First-principles data

r²SCAN run on Tm2Ir9B6 (thulium iridium boride) in #191 finished: density = 15.25 g/cm³, energy above competing phases = -40 meV/atom, states at Fermi level = 0.19 per eV per atom
r²SCAN run on AgCd7 in Fm-3m finished: density = 8.93 g/cm³, energy above competing phases = 38 meV/atom, states at Fermi level = 0.35 per eV per atom
r2SCAN+rVV10 run on Pd4As3Se5 in R3 finished: density = 7.50 g/cm³, energy above competing phases = 11 meV/atom, cohesive energy = 3.74 eV/atom, states at Fermi level = 0.43 per eV per atom
r²SCAN run on Co3Zn5 in Cmmm finished: density = 8.37 g/cm³, energy above competing phases = 65 meV/atom, cohesive energy = 2.70 eV/atom, states at Fermi level = 0.29 per eV per atom
r2SCAN+rVV10 run on C3O6N8 in #18 finished: density = 2.01 g/cm³, energy above competing phases = 919 meV/atom, cohesive energy = 4.46 eV/atom
r²SCAN run on AgAlSeS in Cc finished: density = 4.47 g/cm³, energy above competing phases = 4 meV/atom, cohesive energy = 3.81 eV/atom
r2SCAN+rVV10 run on D019 Fe3Sn in #194 finished: density = 8.51 g/cm³, energy above competing phases = 50 meV/atom, cohesive energy = 4.50 eV/atom, states at Fermi level = 0.58 per eV per atom
optB86b-vdW run on HfBi2H (hafnium bismuth hydride) in #160 finished: density = 11.28 g/cm³, energy above competing phases = -14 meV/atom, states at Fermi level = 0.33 per eV per atom
r²SCAN run on Sr4NiZn3 intermetallic in #25 finished: density = 4.20 g/cm³, energy above competing phases = 32 meV/atom, cohesive energy = 2.17 eV/atom, states at Fermi level = 0.66 per eV per atom
r²SCAN run on HoCoGe3 (holmium cobalt germanide) in #107 finished: density = 8.48 g/cm³, energy above competing phases = 39 meV/atom, states at Fermi level = 0.29 per eV per atom
r2SCAN+rVV10 run on KV2Te3 in P21/m finished: density = 5.00 g/cm³, energy above competing phases = 49 meV/atom, cohesive energy = 3.76 eV/atom
r2SCAN+U run on Cr3Ta8O24 (chromium tantalum oxide) in #10 finished: density = 8.14 g/cm³, energy above competing phases = 30 meV/atom, states at Fermi level = 0.04 per eV per atom